1. bare Si(001)-(2×1) surface, biaxial strain +1.5%, neutral Ga atom on Si's site, 2.44 nm² surface cell: r2SCAN+rVV10 (remark: a bare dimer is flat rather than buckled in some state; on this stretched face a flat dimer may be lower) average Ga-host bond distance d_avg (surface atomic layer) 2.39 Å, bond length averaged over all bonds from a second-atomic-layer Ga atom to the host lattice 2.42 Å, average Ga–host bond length, third atomic layer, between dimer rows 2.42 Å, average Ga–host bond length, third atomic layer, beneath a dimer row 2.58 Å, average Ga bond length to host neighbours, layer 4 (between dimer rows) 2.42 Å, mean gallium–host bond length in the fourth atomic layer under a dimer row 2.45 Å